First-principles data

We ran LAK on r2SCAN geometries on an O atom (bonded to 2 In and 1 Ga; 3.55 Å from the defect) at an O vacancy (charge +2; the missing O was bonded to 2 In, 1 Ga and 1 Zn; nearest metals In at 2.4 Å, In at 2.5 Å, Ga at 2.6 Å, Zn at 2.9 Å and Zn at 3.0 Å) in amorphous In-Ga-Zn-O (In:Ga:Zn = 3:2:1) (remark: such values missed their lab check; a learned potential made the glass) and found that its quadrupole coupling C_Q of ¹⁷O is 3.55 MHz.